DFT results

## hydroxylated m-HfO2(001) slab with 7.6 bridge-bonded OH per nm² of surface, surface O atom (bonded to 2 Hf, and to Ti of the adsorbate; 0.8 Å below the adsorbate-free surface's top heavy atom; one of 2 alike) beside the adsorbed product of the step O-H* + Ti(OiPr)4 → O-Ti(OiPr)3* + iPrOH, adsorbed at an areal density of 0.95/nm²
PBEsol ΔSCF on r2SCAN+rVV10 geometries results
remark: its lab check passed, but had no case like this; the product may have lower forms
EB(O 1s) (adsorbate-free surface E_vac = 0, calibrated to one experimental line): 534.91 eV
O 1s core-level shift with respect to the substrate line: -0.49 eV